silver tin antimonide (AgSnSb) (space group Pbca) | PET-MAD-S 1.6 (machine-learned potential) | Voigt–Reuss–Hill shear modulus: 10.59 GPa | Young's modulus E in the Hill approximation: 30.10 GPa | highest Gamma-point phonon wavenumber of the calculated cell: 156.1 1/cm | ν (Hill average): 0.421 | longitudinal wave velocity of the polycrystalline aggregate: 3.192 km s⁻¹ | transverse acoustic velocity v_T in polycrystalline form: 1.176 km s⁻¹
PH₄I (space group P4/nmm), As_P defect, 1 of 8 replaced | DD-r²SCANH | calculated widest band gap in the vicinity of the Fermi level: 5.773 eV | calculated electronic gap between occupied and empty levels: 5.773 eV
AgAu₃Sb₄Te₄ (space group Cm) | DFT (PBEsol) | D_calc: 8.989 g cm⁻³ | average nearest-neighbour interatomic distance: 2.768 Å | a: 20.80 Å | lattice constant b: 4.313 Å | cell length c: 7.473 Å | angle between the a and c axes of the conventional cell: 110.8 deg
Ti₅NbC₂As₂ (space group Amm2) | PET-MAD-S 1.6 (machine-learned potential) | volume: 14 Å³ per atom
lead cadmium tin telluride (Pb₂CdSnTe₄) (space group P4mm), neutral V_Cd defect, 32-atom supercell, elemental reference states | PET-OMat-S (machine-learned potential) | formation energy E_f: 1.0 eV
Ti-Sn compound Ti₂Sn (space group P6₃/mmc), W_Ti defect (11-fold site), 1 of 24 replaced | DFT (r2SCAN) | a: 4.734 Å | cell length c: 5.614 Å | ⟨d⟩ from the doped site to its 11 NNs: 2.912 Å | relative change in volume per atom: -0.150 %
Cd₆STe₅ (space group P3m1), Ga_Cd defect (site 4 of 6), 1 of 18 replaced | DFT (r2SCAN) (remark: doubtful) | substitution energy: 1.1 eV
ytterbium ruthenium germanide (YbRu₂Ge₂) (space group I4/mmm), (100) surface plane, 6.3 Å slab | DFT-LDA (remark: doubtful: it includes the strain energy of another functional's geometry) | E_surf: 2.1 J/m²
Ta-W compound Ta₂W (space group C2/m), Nb_W defect, 1 of 12 replaced | DFT (r2SCAN) | substitution energy: 0.2 eV
CoSe (space group P-3m1), neutral Se vacancy, 36-atom cell, Co-rich | DFT (r2SCAN) (remark: doubtful: it includes the strain energy of another functional's geometry) | formation energy E_f: 1.3 eV
antiperovskite Ca₃SnO (space group Pm-3m) | r²SCAN+D3(BJ)-ATM | calculated electronic gap between occupied and empty levels: 0.121 eV
Mg-Rh-In compound Mg₂Rh₃In (space group Cmmm) | hybrid DFT (HSE06) | calculated bandgap energy: 0.0 eV
ordered In₀.₆₂₅Ga₀.₃₇₅As (space group Pm), neutral V_As defect (site 5 of 8), 32-atom supercell, elemental reference states | DFT-LDA (remark: doubtful: it includes the strain energy of another functional's geometry) | formation energy E_f: 2.7 eV
MnBiS₂Br(100) slab (space group C2/m), 12.5 Å slab | hybrid DFT (HSE06) (remark: not the ground state) | magnetic moment per atom: 1.0 μB/atom
Pb5TeSe4 (space group P-1) | hybrid DFT (HSE06) | calculated bandgap energy: 0.9 eV
Ti-Mo-Cu compound Ti₃MoCu₂ (space group P4/mmm), (101) surface plane, 11.8 Å slab | DFT (PBEsol) | WF: 4.1 eV
lanthanum rhodium nickel phosphide (LaRhNiP₂) (space group P4/nmm), (100) surface plane, 8.1 Å slab | hybrid DFT (HSE06) | density of states N(E) averaged over approximately E_F ± 0.2 eV: 0.270 states/eV per atom
δ-FeAl₃Si₂ (space group Pbcn), As_Si defect, 1 of 8 replaced | TASK | density of states N(E) averaged over approximately E_F ± 0.4 eV: 0.214 states/eV per atom
B20 PtAl, Mg_Al defect, Mg doping level: 12.5% | DFT (r2SCAN) | density of states N(E) averaged over approximately E_F ± 0.4 eV: 0.311 states/eV per atom
gallium aluminum carbide (GaAl₂C) (space group P6₃/mmc) | hybrid DFT (HSE06) | density of states N(E) averaged over approximately E_F ± 0.2 eV: 0.135 states/eV per atom
ordered CoGa₀.₇₅Al₀.₂₅ (space group P4/mmm) | HISS | density of states N(E) averaged over approximately E_F ± 0.2 eV: 0.226 states/eV per atom
Y-Sc-Zn compound Y₂ScZn (space group P4mm), (110) surface plane, 4.8 Å slab | r²SCAN+SOC | density of states N(E) averaged over approximately E_F ± 0.2 eV: 1.113 states/eV per atom
magnesium beryllium zinc oxide (MgBeZn₂O₄) (space group I-42m) | SevenNet-l3i5 (machine-learned potential) | volume: 11 Å³ per atom
calcium magnesium tungsten nitride (Ca₂MgWN₄) (space group Pmn2₁) | PET-MAD-S 1.6 (machine-learned potential) (remark: without LO-TO splitting) | top zone-centre optical mode: 887 1/cm
ordered W₀.₂₅Mo₀.₇₅S₀.₇₅Te₁.₂₅ (space group Pm) | r²SCAN+rVV10 | a: 5.843 Å | lattice constant b: 3.395 Å | cell length c: 14.07 Å
ordered Ga₀.₂₅Al₀.₇₅As (space group P3m1), neutral V_As defect (site 4 of 8), 64 atoms per supercell | r²SCAN+D3(BJ)-ATM (remark: doubtful) | total spin moment m_s of the cell: 1 μB
ordered AlP₀.₁₂₅As₀.₆₂₅Sb₀.₂₅ (space group Cm), neutral V_Al defect (site 1 of 8), 32-atom supercell, elemental reference states | SevenNet-0 (machine-learned potential) | formation energy E_f: 2.1 eV
Ca-Zn-In compound CaZnIn₄ (space group Cmcm), (110) surface plane, 13.0 Å slab | DFT (r2SCAN) | E_surf: 0.6 J/m²
Zn2SeTe (space group P3m1), Ga substituting for Zn (next to 1 Se and 3 Te), 1 in 18 | DFT (r2SCAN) | a: 4.176 Å | cell length c: 6.860 Å | ⟨d⟩ from the doped site to its 4 NNs: 2.640 Å | relative change in volume per atom: 1.007 %
barium iridium zinc oxide (Ba₂IrZnO₆) (space group Fm-3m), F_O defect, 1 of 18 replaced | hybrid DFT (HSE06) (remark: not the ground state; doubtful: it includes the strain energy of another functional's geometry) | substitution energy: -1.7 eV
VNbO4 (space group I41/a), (001) surface, 12.6 Å film | hybrid DFT (HSE06) | calculated bandgap energy: 2.2 eV
ordered Hf₀.₅Zr₀.₅STe (space group Cm), two-dimensional structure, thickness of 2 layers | r²SCAN+D3(BJ) | ionization potential: 5.1 eV